Simulation summary

r2SCAN+rVV10 with HSE06 band edges gives a cubic La2Zr2O7(110)/orthorhombic BaSiN2(010) stack a valence offset (film less substrate) of -2.98 eV and a conduction offset (film less substrate) of -1.57 eV.

r²SCAN gives the Ti host with Nb solute at T = 600 K a free energy of segregation to grain boundaries of -0.241 eV, a segregation energy at the deepest site of -0.323 eV and a volume added per dissolved atom of 1.229 Å³.

r2SCAN+rVV10 predicts that single-layer SnS contacted by Ag(100) has a unrelaxed work of separation of 0.846 J/m², a spacing of 2.621 Å, a work function of the contact of 4.254 eV and a change of vacuum level on adding the sheet of -0.363 eV.

r²SCAN predicts that crystalline NbYC2 on an a-ZrO2 substrate, with 2 interfacial O atoms per nm² (remark: a learned potential made the glass; this method failed its lab check) has an effective work function of 3.564 eV.

r2SCAN with HSE06 band edges predicts that Zr3Ga2 on Cd2SeTe(001) (remark: this method failed its lab check) has an electron barrier of -0.12 eV and a hole barrier of 1.22 eV.

r²SCAN gives BiZn on amorphous HfO2 (remark: a learned potential made the glass; this method failed a lab check: effective work function on HfO₂) an effective work function of 4.047 eV.

r2SCAN+rVV10 predicts that an orthorhombic CaTiO3(010)/tetragonal SrZnF4(001) junction has a work of separation of 1.55 J/m², a shortest distance across of 1.96 Å and an interface dipole of -1.29 eV.

r2SCAN with HSE06 band edges gives Yb3Ge5 on top of AlN(0001) (remark: this method failed its lab check) an electron barrier of 2.12 eV and a hole barrier of 3.49 eV.

dielectric-dependent PBE0 predicts that amorphous Al0.6Nb0.4O1.9 on GaAs (remark: a learned potential made the glass; this method failed its lab check) has a computed insulator gap of 6.285 eV.

r2SCAN+rVV10 predicts that a cubic NbIr3(110)/InSe(0001) [P6_3/mmc] junction has a shortest distance across of 2.46 Å and an interface dipole of 0.14 eV.

r2SCAN+rVV10 predicts that a cubic SrMg(110)/tetragonal SrO2(001) junction has a shortest distance across of 1.95 Å and an interface dipole of 0.21 eV.

r2SCAN+rVV10 with HSE06 band edges gives single-layer BiOI contacted by Ni(100) (remark: this method failed a lab check: a barrier's change between two contacts, against spectra) a hole barrier of 2.517 eV.

r²SCAN gives Se in place of Si at the interface of C49-TiSi2(021) on Si(110) (1.19×10¹⁴ per cm²) (remark: another sort of site lies lower; an idealized interface; this method failed its lab check) a shift of the electron barrier (doped less clean) of -0.23 eV.

r2SCAN+rVV10 predicts that a tetragonal ZnAl2Se4(100)/tetragonal ZnGeP2(100) junction has a work of separation of 1.46 J/m², a shortest distance across of 2.29 Å and an interface dipole of 0.76 eV.

r2SCAN+rVV10 predicts that single-layer ZrSe2 contacted by Cd(10-10) has a change of vacuum level on adding the sheet of 0.945 eV.

r²SCAN predicts that MoSi2 on top of F-terminated diamond(110) has an interface energy of -2.38 J/m².